When CaLaAl3O7 (Cmm2) is calculated with r²SCAN, the energy above the ground-state hull is 13 meV atom⁻¹, the cohesive energy of the solid is 6.49 eV/atom and the mass density is 3.94 g/cc.

We ran r²SCAN on Na4Yb2GeP4 (Cc) and found that its ρλ along the worst axis is 253 ×10⁻¹⁶ Ω m² and its spin polarization of the current is 32 %.

When Ba3In2Ge4 (C2/m) is calculated with r²SCAN, the σ_abs/V for a small spherical nanoparticle in water at λ = 400–700 nm is 13 μm²/μm³ and the σ_abs/V for a small spherical nanoparticle in water at λ = 700–1350 nm is 8.1 μm²/μm³.

We ran HSE on Ag2PtCl2F4 (C2/m) and found that its theoretical smallest valence-to-conduction band separation at the same k-point is 2.89 eV, its theoretical E_gap with SO coupling is 2.56 eV and its theoretical smallest same-k valence-to-conduction gap with SOC is 2.92 eV.